Simulation summary

Calculations on Li at the Pd position (next to 2 Au and 10 Pd) in AuPd<sub>7</sub> [Fm-3m] (sublattice concentration 1/28) with HSEsol yield a N(E) within ~0.4 eV of E<sub>F</sub> of 1.010 states/eV per atom.
With HSE06 hybrid DFT, we obtain for Al at the Sn position (10-fold site) in Pt<sub>2</sub>Sn<sub>3</sub> [P6<sub>3</sub>/mmc] (Al doping level: 4.17%) a N(E) within ~0.4 eV of E<sub>F</sub> of 0.258 states/eV per atom.
With HSE06 hybrid DFT, we obtain for neutral B on the Ge site in BCo<sub>6</sub>Ge<sub>2</sub> [P-62m] (27 atoms per supercell) (remark: doubtful: the cells may be in different spin or electronic states, so their differences needn't come from the stated change) a N(E) within ~0.4 eV of E<sub>F</sub> of 0.191 states/eV per atom and a spin polarization P close to the Fermi level of -21.63 %.
Calculations on Mn at the Zr position in Co<sub>7</sub>Ge<sub>6</sub>Zr<sub>4</sub> [Im-3m] (Mn doping level: 12.5%) with r2SCAN+rVV10 (remark: doubtful: the cells may be in different spin or electronic states, so their differences needn't come from the stated change) yield a N(E) within ~0.4 eV of E<sub>F</sub> of 0.453 states/eV per atom and a net spin magnetization integrated over the cell of 16.96 μB.
Calculations on Al<sub>3</sub>RuSn<sub>2</sub>Y<sub>3</sub> [P31m] with r2SCAN meta-GGA yield a N(E) within ~0.4 eV of E<sub>F</sub> of 0.314 states/eV per atom.
With DFT-LDA, we obtain for Cu at the Al position in NiAs-type AlAs (Cu doping level: 5.56%) a N(E) within ~0.4 eV of E<sub>F</sub> of 0.284 states/eV per atom.
With r2SCAN+SOC, we obtain for Pt at the Pd position (9-fold site) in Pd<sub>3</sub>Te<sub>2</sub> [Cmcm] (Pt doping level: 16.7%) a N(E) within ~0.4 eV of E<sub>F</sub> of 0.502 states/eV per atom.
With r2SCAN meta-GGA, we obtain for AgCuPt<sub>12</sub>Zr<sub>2</sub> [I4/mmm] a N(E) within ~0.4 eV of E<sub>F</sub> of 0.770 states/eV per atom and a mixing enthalpy with respect to P4/mmm ZrPt<sub>6</sub>Cu and P4/mmm ZrPt<sub>6</sub>Ag of 4.525 meV/atom.
Calculations on CaNRh [P4/mmm] with r2SCAN+rVV10 yield a N(E) within ~0.4 eV of E<sub>F</sub> of 0.382 states/eV per atom.
Calculations on NiPt<sub>9</sub>Si<sub>5</sub> [I-4m2] with HSE06 hybrid DFT yield a N(E) within ~0.4 eV of E<sub>F</sub> of 0.247 states/eV per atom.
Calculations on Ni at the Pt position (11-fold site) in Ge<sub>3</sub>LaPt<sub>6</sub>Si [P-6m2] (sublattice concentration 1/18) with GGA-PBEsol yield a N(E) within ~0.4 eV of E<sub>F</sub> of 0.415 states/eV per atom.
With vdW-DF3-opt2, we obtain for As substituting for Si in Ta4SiSe8 [F-43m] (1 in 4) a N(E) within ~0.4 eV of E<sub>F</sub> of 0.543 states/eV per atom.
With r2SCAN meta-GGA, we obtain for Ga at the B position in hexagonal B<sub>2</sub>V (sublattice concentration 1/16) a N(E) within ~0.4 eV of E<sub>F</sub> of 0.387 states/eV per atom.
Calculations on Pb substituting for Mg (15-fold site) in CaMg6Zn6 [P6/mmm] (1 in 18) with GGA-PBEsol yield a N(E) within ~0.4 eV of E<sub>F</sub> of 0.332 states/eV per atom.
Calculations on neutral N at an interstitial site in AlBNb<sub>4</sub> [P4/mcc] (24 atoms per supercell) with HSE06 hybrid DFT yield a N(E) within ~0.4 eV of E<sub>F</sub> of 0.382 states/eV per atom.
With r2SCAN meta-GGA, we obtain for Mg3CdTe4 [Pm-3m] a N(E) within ~0.4 eV of E<sub>F</sub> of 0.191 states/eV per atom and a mixing enthalpy with respect to Fm-3m CdTe and Fm-3m MgTe of 9.123 meV/atom.
With GGA-PBEsol, we obtain for Mo7CrN8 [P3m1] a N(E) within ~0.4 eV of E<sub>F</sub> of 0.434 states/eV per atom.
With HISS, we obtain for neutral Ge on the Si site (site 7 of 7) in GeSi<sub>7</sub>Ti<sub>3</sub>W [P2] (36 atoms per supercell) a N(E) within ~0.4 eV of E<sub>F</sub> of 0.217 states/eV per atom.
Calculations on Nb3Ir [Pm-3n] with rMGGAC yield a N(E) within ~0.4 eV of E<sub>F</sub> of 0.699 states/eV per atom.
Calculations on Sn3Ge4C [P3m1] with optB88-vdW yield a N(E) within ~0.4 eV of E<sub>F</sub> of 0.159 states/eV per atom.
Calculations on Ti at the vanadium position in AlCV<sub>2</sub> MAX phase (sublattice concentration 1/16) with OFR2 yield a N(E) within ~0.4 eV of E<sub>F</sub> of 0.538 states/eV per atom.
Calculations on Ag4Zn [C2/m] with r2SCAN meta-GGA yield a N(E) within ~0.4 eV of E<sub>F</sub> of 0.251 states/eV per atom.
With GGA-PBEsol, we obtain for a neutral Ge-site vacancy in ordered LaNiGe<sub>0.5</sub>Si<sub>0.5</sub> [P-6m2] (24 atoms per supercell) a N(E) within ~0.4 eV of E<sub>F</sub> of 0.913 states/eV per atom.
With r2SCAN meta-GGA, we obtain for CaFe<sub>2</sub>LaO<sub>6</sub> [Pmn2<sub>1</sub>] a N(E) within ~0.4 eV of E<sub>F</sub> of 0.218 states/eV per atom, a spin polarization P close to the Fermi level of 2.72 % and a largest single-site spin moment (m<sub>max</sub>) of 3.655 μB.